First-principles data

Q: What does r2SCAN+rVV10 give for TiNiCuAl [F-43m]?
A: The electronic density of states near the Fermi level (within about 0.2 eV) is 0.475 states/eV per atom, the Fermi-surface average of v<sub>F</sub> is 3.301 10⁵ m/s, the Drude ħω_p (rms average over x, y and z) is 3.316 eV and the product of resistivity and electron mean free path, averaged over directions is 16.06 10⁻¹⁶ Ω m².